| Crystal | Symmetry | System | Theory | Remark | Result | lab value |
|---|---|---|---|---|---|---|
| VCoSi | F-43m | +2% uniaxial strain along [001] | AM05 | - | calculated Eg (direct) 0.913 eV | - |
| GaAl₂BN₄ | P3m1 | under 6 GPa pressure | MACE-MPA-0 (machine-learned potential) | - | V/N 9.5 Å^3/atom | - |
| NiSnNb₂O₈ | C2/m | +0.5% isotropic strain within the (001) plane | PBE+U | - | calculated energy band gap 2.95 eV | - |
| ordered FeSn₀.₂₅Si₀.₇₅ | R3 | - | GGA-PBEsol | - | net spin moment 0.50 μB/atom | - |
| Pb₃MgSe₄ | R-3m | - | GGA-PBE | - | Debye temperature (elastic) 206.4 K | - |
| In₄Al₂N₅P | P3m1 | same cell size and shape as Ga₄Al₂N₅P | PBE+D3(BJ) | - | density of states within about 0.4 eV of the Fermi energy 0.035 states/eV per atom | - |
| Hf3Se5Te | - | sheet, +1.2% biaxial strain in its plane | PW91 | - | IP 5.35 eV | - |
| Sc₆InN₇ | R-3m | uniaxial [11-20] strain of +2.25%, laterally clamped | GGA-PBE | - | strain energy 6.739 meV per atom; tension-positive uniaxial stress 8.277 GPa | - |
| ordered ZnSe₀.₅Te₀.₅ | P3m1 | under +1.5% shear between [11-20] and [1-100] | Stillinger-Weber (force field) | without LO-TO splitting | maximum zone-center phonon frequency (no LO-TO splitting) 315 1/cm | - |
| tausonite (SrTiO₃) | - | +2% isotropic strain within the (111) plane | PBE+D2 | - | calculated Eg (direct) 2.011 eV | unstrained SrTiO3 (cubic perovskite, Pm-3m): smallest direct gap 3.75 eV |
| Ge₃N₄ | P31c | +2% isotropic strain within the (0001) plane | PBEsol+D3 | - | calculated Eg (direct) 1.822 eV | - |
| MgZrRuAl | F-43m | - | GGA-PBEsol | - | crystal density 6.031 g cm⁻³; average distance from each atom to its closest neighbor 2.793 Å; unit-cell edge length a 6.450 Å; mean Al-site bond distance (CN = 8) 2.793 Å | - |
| Mg2SSe | P-4m2 | - | revPBE | without LO-TO splitting | maximum zone-center phonon frequency (no LO-TO splitting) 320 1/cm | - |
| ordered HgS₀.₂₅Se₀.₇₅ | P3m1 | - | r²SCAN | - | crystal density 7.753 g cm⁻³; average distance from each atom to its closest neighbor 2.635 Å; unit-cell edge length a 4.325 Å; cell parameter along the c axis 14.16 Å; mean Hg-site bond distance (CN = 4) 2.652 Å | - |
| Mg₆HgTe₇ | R3m | - | r2SCAN+D3(BJ) | - | effective mass of electrons 0.15 m₀ | - |
| La₂Mg₁₇ | R-3m | - | rev-vdW-DF2 | doubtful: it includes the strain energy of another functional's geometry | E_f -0.08 eV per atom | - |